Calculated properties

| Crystal | Space group | Case | Theory | Surface energy [J/m2] |
|---|---|---|---|---|
| AgZnGaSe3 | C2221 | (011) surface | r2SCAN+rVV10 | 0.48 |
| Mn3Pt | P63/mmc | (30-31) surface | r2SCAN | 1.68 |